DFT results

The reaction HfCp(NMe2)3 → C11H22HfN3* + H* (by C-H scission; HfCp(NMe2)3 = (cyclopentadienyl)tris(dimethylamido)hafnium) at a full inhibitor layer of butanoic acid (bound by nPrCOOH → C4H7O* + O* + ½ H2; 4.0 per nm²) on W (110), bare (1.48 nm² supercell) was studied in r²SCAN+rVV10 (remark: not checked against measurements), where its transition-state energy (relative to the separated reactants) equals -0.04 eV, its activation barrier (from the adsorbed state) equals 1.00 eV and its shift of the transition-state energy by the inhibitor (inhibited less uninhibited surface, each at its best site) equals 3.17 eV.
Within r²SCAN-D4//ωB97X-D3(BJ), the dissociative attachment of a free electron to SiHBr2I (gas phase, products SiHBr2⁻ and I) (remark: not checked against measurements) is found to have a thermochemical threshold energy at 0 K of 0.60 eV.
Within transition-state theory on ωB97M-V//PBE0-D3(BJ), the gas-phase reaction SrCp2 + H2O → SrCp(OH) + CpH (remark: not checked against measurements; the saddle lies below the separated products; the barrier from the reactants' complex may be much higher) is found to have a log10 of the rate per molecule in s⁻¹ under 100 Pa of the co-reactant (200 °C) of 0.2, a log10 of the rate per molecule in s⁻¹ under 100 Pa of the co-reactant (300 °C) of 0.6 and a log10 of the rate per molecule in s⁻¹ under 100 Pa of the co-reactant (400 °C) of 1.0.
the monoclinic P21/c phase of Hf0.5Zr0.5O2 with 1.56% uncompensated vacancies on the O sublattice (epitaxially strained to the (001) plane of the polar phase at 0% biaxial strain, in its own lowest-energy orientation, single Hf16Zr16O63 SQS) was studied in GGA-PBEsol (remark: not checked against measurements), where its mean static permittivity (at fixed strain) equals 19.4, its static permittivity normal to the film (at fixed strain, with its long axis along the film's normal and its twofold axis in the film's plane) equals 16.0, its mean optical permittivity equals 5.36, its lowest principal static permittivity (at fixed strain) equals 15.7, its middle principal static permittivity (at fixed strain) equals 20.7 and its highest principal static permittivity (at fixed strain) equals 21.9.
the aqueous conversion of [Mn(NH3)3(H2O)3]²⁺ (octahedral, sextet) to [Mn(NH3)3(H2O)2]²⁺ (trigonal bipyramidal, sextet) (stoichiometry completed with H₂O(l)) was studied in PBE0-D3(BJ)/SMD//B3LYP-D4 with no outer waters (remark: not checked against measurements), where its standard Gibbs energy change at 25 °C equals 6.8 kJ/mol.
HfCl4 adsorbed on a full inhibitor layer of CF3COOH (bound by CF3COOH + OH* → C2O2F3* + H2O; 4.2 per nm²), less one molecule per cell, on a-HfO2 slab with 6.7 surface OH per nm² (1.19 nm² supercell) was studied in r²SCAN+rVV10 (remark: not checked against measurements; one patch of a glass that a learned potential made), where its molecular adsorption energy (negative if bound) equals -0.81 eV.
Within ωB97M-V//ωB97X-D3(BJ), gas-phase bond cleavage in MoO2⁻ yielding MoO + O⁻ (remark: not checked against measurements) is found to have a dissociation energy at 0 K of 6.87 eV.
the aqueous conversion of [Si(C2H3O2)2(OH)2] (tetrahedral, singlet, ligand bound by 2 carboxyl O) to [Si(C2H3O2)2(OH)2(H2O)] (trigonal bipyramidal, singlet, ligand bound by 2 carboxyl O) (balanced by liquid water; ligand, in any protonation state: acetate) was studied in r²SCAN-D4/SMD//B3LYP-D4 with no outer waters (remark: not checked against measurements), where its standard Gibbs energy change at 25 °C equals 8.0 kJ/mol.